Computed values

## AuCu3-type YPd3, r²SCAN geometry
LAK results
ballistic conductance per area (across the (001) plane): 0.414 ×10¹⁵ S/m²
ballistic conductance per area (across the (110) plane): 0.447 ×10¹⁵ S/m²
ballistic conductance per area (across the (111) plane): 0.476 ×10¹⁵ S/m²

## Sr4Zr3O10 member of the Ruddlesden-Popper homologous series, stress-free, space group P21/c, the ideal Ruddlesden-Popper cell's axes a ≤ b, single domain at 0 K and fixed strain
r²SCAN+rVV10 with PBEsol's Born charges and ε∞ results
remark: the Ruddlesden-Popper cell can't hold tilts that may lower it
lowest principal static permittivity: 21.0
middle principal static permittivity: 28.7
highest principal static permittivity: 36.3

## monoclinic HfO2 (space group P2_1/c, monoclinic), O_i–O_i pair, charge +1, at a 3-fold site of O, C1 symmetry, local vibrational mode: the 2nd highest of 2
PBEsol at r²SCAN's lattice results
remark: its lab check passed, but had no case like this
harmonic wavenumber: 907 cm-1

## Rh(CH2CHCH2)(CO)* → Rh(CH2CHCH2)* + CO* over the Si-terminated (011) facet of RhSi (MnP-type structure, b < a < c)
optB88-vdW//rev-vdW-DF2 results
remark: this method puts whole depositions too far uphill
reaction energy (each species adsorbed separately): 0.44 eV

## amorphous In-Ga oxide (In:Ga = 3:1), O atom (bonded to 3 In and 1 Ga; 3.93 Å from the defect) at interstitial H (charge +1; as a hydroxyl; nearest metals In at 2.6 Å, In at 2.6 Å, Ga at 2.8 Å, In at 2.8 Å and In at 3.2 Å)
DFT (r2SCAN) results
remark: such values missed their lab check; a learned potential made the glass; includes a lasting rearrangement of the glass
quadrupole coupling C_Q of ¹⁷O: 1.86 MHz
field-gradient asymmetry η: 0.16

## pristine am-InGaZnO4 surface, surface Zn atom (bonded to 3 O, and to O of the adsorbate; 1.6 Å below the adsorbate-free surface's top heavy atom) beside intact adsorbed hexafluoroacetylacetone (enol), 0.86 nm⁻² coverage
r²SCAN ΔSCF on r²SCAN+rVV10 geometries results
remark: its lab check passed, but had no case like this; one small patch, and a learned potential made the glass; at best metastable, as a reacted form is lower; a bond of the surface opens
core-level Zn 2p3/2 binding-energy shift (relative to the substrate's own line): 0.14 eV
initial-state part of the Zn 2p3/2 shift (relative to the substrate's own line): -0.06 eV
final-state (screening) part of the Zn 2p3/2 shift (relative to the substrate's own line): 0.20 eV

## V_O in amorphous In-Ga-Zn-O (In:Ga:Zn = 1:3:2 at. ratio)
r²SCAN + transition-state theory results
remark: a learned potential made the glass; not checked against measurements
standard deviation over samples of the activation energy of the defect's diffusivity (charge +2, 100 to 400 °C): 0.21 eV

## InN (space group P63mc), basal 90° Shockley partial, Burgers vector 1/3⟨1-100⟩, line along ⟨11-20⟩, glide plane (0001), lowest core structure found, dipole array with cores 12 Å apart
HSE06 on r²SCAN geometries results
remark: not checked against measurements; the cell has little or no gap, so it may not be converged; a split core, whose energy depends on the cell; an electronic state is unsure
line energy (core, elastic and stacking fault parts, mean of the In and N cores): 0.779 eV/Å

## gaseous As(OH)2, name: dihydroxoarsenic
ωB97X-D3(BJ) results
shortest As-O distance (center to ligand): 1.771 Å
longest As-O distance (center to ligand): 1.795 Å
O-As-O angle: 95 degrees

## β-Si3N4, C_Si–V_Si pair, charge 0, spin 1, about C1 symmetry, nucleus: N with 2 Si at 1.70 to 1.72 Å, with the most spin
hybrid DFT (HSE06) results
remark: the ground state is unsure
isotropic ¹⁴N hyperfine coupling a: 21.1 MHz
axial ¹⁴N hyperfine coupling b (A∥ = a + 2b): 17.8 MHz
quadrupole coupling eQVzz/h of ¹⁴N: 4.26 MHz
field-gradient asymmetry η: 0.60
net spin on the atom (in its Voronoi cell): 0.758 electrons
net s spin on the atom (in its PAW sphere): 0.024 electrons

## hydrogen-terminated silicon (111) with one Si-H bond per top-layer atom, etch step (*Si)GeCl3 → *SiCl + GeCl2(g) (GeCl2 leaving), simulation cell of 1.15 nm²
r²SCAN+rVV10 results
remark: its k-points omit Γ, so the gap may be too wide
highest occupied level of the slab (before the step, relative to vacuum): -5.73 eV
lowest unoccupied level of the slab (before the step, relative to vacuum): -4.30 eV
highest occupied level of the slab (after the step, with any gaseous product gone, relative to vacuum): -5.25 eV

## the reaction SiHOC(CH3)(CHC(CH3)(O))* → SiOC(CH3)(CHC(CH3)(O))* + H* on Si-terminated NiSi2(111)
r²SCAN+rVV10//rev-vdW-DF2 results
remark: not checked against measurements
reaction energy (each species adsorbed separately): 0.19 eV

## reaction N2* → 2 N* on Co/Si-terminated CoSi(100) precovered with 15.4 Si per nm², in-plane cell area 1.17 nm²
harmonic transition-state theory on RPBE//rev-vdW-DF2 results
remark: the surface itself rearranges
log10 of the forward rate constant in s⁻¹ (200 °C): -7.2
log10 of the forward rate constant in s⁻¹ (300 °C): -4.4
log10 of the forward rate constant in s⁻¹ (400 °C): -2.5
log10 of the backward rate constant in s⁻¹ (300 °C, per site at unit coverages): -16.1
log10 of the reaction probability per collision from the gas (300 °C): -18.3

## α-quartz SiO2 (space group P3_221, trigonal), Sn_Si, charge -1, spin 1/2, about C1 symmetry, nucleus: O with 2 Si at 1.60 to 1.64 Å, 3.31 Å from the atom with the most spin
hybrid DFT (HSE06) results
remark: a lower, rearranged state exists
isotropic ¹⁷O hyperfine coupling a: -16.1 MHz
axial ¹⁷O hyperfine coupling b (A∥ = a + 2b): -1.27 MHz
quadrupole coupling eQVzz/h of ¹⁷O: -5.53 MHz
field-gradient asymmetry η: 0.18
net spin on the atom (in its Voronoi cell): 0.028 electrons
net s spin on the atom (in its PAW sphere): 0.002 electrons

## amorphous gallium-zinc oxide (1:2 Ga:Zn), interstitial H (charge 0; as H on metal; nearest metals Zn at 1.7 Å, Zn at 1.8 Å, Zn at 1.9 Å, Zn at 2.8 Å and Zn at 3.5 Å)
DFT (r2SCAN) results
remark: not checked against measurements; a learned potential made the glass; the structure isn't a minimum in HSE06; this form is never the stable one in HSE06
standard deviation of the whole ESR pattern from In, Ga and H hyperfine splittings: 10.4 mT
standard deviation of the whole ESR pattern from In, Ga and H hyperfine splittings (without the nucleus that adds most): 0.5 mT
participation ratio of the spin (as a share of a cell of about 160 atoms): 0.050

## a-In–Ga–Zn–O with cation ratio In:Ga:Zn = 2:1:1, O atom (bonded to 3 In and 1 Zn; 3.52 Å from the defect) at an O vacancy (charge +2; the missing O was bonded to 1 In and 2 Ga; nearest metals In at 2.0 Å, Ga at 2.6 Å, Ga at 2.7 Å, Zn at 3.1 Å and Zn at 3.3 Å)
DFT (r2SCAN) results
remark: such values missed their lab check; a learned potential made the glass
quadrupole coupling C_Q of ¹⁷O: 1.65 MHz
field-gradient asymmetry η: 0.33

## the aqueous conversion of [Mn(NH3)3(OH)(H2O)]⁺ (trigonal bipyramidal, sextet) to [Mn(NH3)3(OH)]⁺ (tetrahedral, sextet), balanced by liquid water
ωB97M-V/SMD//B3LYP-D4 with 12 explicit outer waters and a learned potential's vibrations results
remark: not checked against measurements; unsure by about 10 kJ/mol
standard Gibbs energy change at 25 °C: 25.0 kJ/mol

## Ge (space group Fd-3m), interstitial Cu at the coherent twin boundary on (111), charge +1
HSE06 on r²SCAN geometries (VASP) results
remark: not checked against measurements
segregation energy (on the lowest site in the fault, negative if bound): -0.056 eV

## Si2Cl6 adsorbed on AlN(0001), with NH2 on three in four of the top Al atoms and NH3 on the rest, coverage 1.00 per nm², intact
RPBE-D3//r²SCAN+rVV10 results
remark: not checked against measurements; the slab has an unscreened polarization field; at best metastable, as a reacted form is lower in r2SCAN+rVV10
adsorption energy (negative if bound): -0.50 eV

## an isolated pair of neutral Ti and Cs atoms, lowest electronic state found, head-on collision, by centre-of-mass energy
scalar-relativistic Hartree-Fock results
remark: not checked against measurements
distance of closest approach (at 3000 eV): 0.4328 Å

## amorphous Ga-Zn oxide (Ga:Zn = 5:1), O atom (bonded to 2 Ga and 1 Zn; 3.01 Å from the defect) at an O vacancy (charge +2; the missing O was bonded to 2 Ga and 2 Zn; nearest metals Ga at 2.2 Å, Ga at 2.4 Å, Zn at 2.5 Å, Zn at 2.7 Å and Ga at 3.0 Å)
DFT (r2SCAN) results
remark: not checked against measurements; a learned potential made the glass; includes a lasting rearrangement of the glass; without the cell's charged background, about 0.2 eV higher per unit of positive charge; with the core hole its sign may differ
initial-state O 1s binding-energy shift (relative to its element's mean in the defect-free film): 0.50 eV
initial-state O 1s binding-energy shift (relative to the same atom without the defect): 0.57 eV

## gas-phase dissociative ionization e⁻ + AlBr3(NCMe) → AlBr3 + MeCN⁺ + 2 e⁻, NCMe: acetonitrile
r²SCAN-D4//ωB97X-D3(BJ) results
remark: not checked against measurements
thermochemical threshold energy at 0 K: 12.91 eV

## amorphous In-Ga oxide (In:Ga = 1:1), In atom (bonded to 6 O; 3.63 Å from the defect) at an O vacancy (charge 0; the missing O was bonded to 3 In; nearest metals In at 1.8 Å, In at 2.0 Å, In at 2.0 Å, Ga at 3.2 Å and In at 3.6 Å)
HSE06 on r²SCAN geometries results
remark: such values missed their lab check, which had only other elements; a learned potential made the glass
quadrupole coupling C_Q of ¹¹⁵In: -424 MHz

## gas-phase reaction SiCl3CH3 → SiCl2CH2 + HCl
optB88-vdW//PBE0-D3(BJ) results
remark: the same calculation in ωB97M-V missed its lab check on main-group barriers; the saddle lies below the separated products
activation enthalpy at 298 K (one step): 309.7 kJ/mol